At the rev-vdW-DF2 level, the band of the Hf-Cl stretch of Cl bonded to Hf (the lower in wavenumber of 2 such; one mode per cell) at the reacting site after the step O-HfCl3* + H2O → O-HfCl2(OH)* + HCl (earlier: HfCl4 binds at O-H and loses Cl as HCl) on amorphous HfO₂ with a surface OH density of 6.7 nm⁻² (1.2 nm² supercell) (remark: such values missed their lab check in r2SCAN+rVV10; one small patch, and a learned potential made the glass; the product may have lower forms; less sure, as it couples to atoms that were held) shows a harmonic frequency of 304 1/cm.